With r2SCAN+rVV10, we obtain for a ferroelectric Pca2_1 Hf0.5Zr0.5O2(001) film sandwiched between Ti-terminated TiN(111) electrodes under short-circuit conditions (8 cation planes thick, ordered alloy, rock-salt TiN strained to fit the film, abrupt single-domain model, polarization counted from cubic fluorite, with Mo in place of the metal of the electrode's first plane at its top interface, polarized toward the top interface, at the interface that the polarization points away from) (remark: not checked against measurements) an areal density of Hf(film)–Ti(electrode) contacts of 13.9 per nm², a shortest Hf(film)–Ti(electrode) distance of 2.96 Å and a mean interfacial bond length between film Hf and electrode Ti of 3.48 Å.